Calculated properties

H₂Sb₂TiO₆ (No. 164)
functional: PBE+D3(BJ)
crystal density: 4.062 g/cc
average nearest-neighbour interatomic distance: 1.811 angstrom
a: 5.815 angstrom
cell parameter along the c axis: 5.437 angstrom
mean bond length between the Ti site and its 6 nearest neighbours: 1.950 angstrom

TiRuO₄ (No. 113)
functional: PBE
remark: without LO-TO splitting
maximum zone-center phonon frequency (no LO-TO splitting): 701 cm⁻¹

Ba2Ti2N3F3 (P-4m2), on the lattice of Ba2Zr2N3F3
functional: PBE
average nearest-neighbour interatomic distance: 2.288 angstrom
mean bond length between the Ti site and its 6 nearest neighbours: 2.176 angstrom

W3Cr3Ga2 (Pmm2)
functional: PET-OMat-S (machine-learned potential)
remark: without LO-TO splitting
maximum zone-center phonon frequency (no LO-TO splitting): 271 cm⁻¹